crystal; space group; theory; volume per atom [Å³ per atom]
rhombohedral Hf3S5Se; #146; HSE06+D3(BJ); 22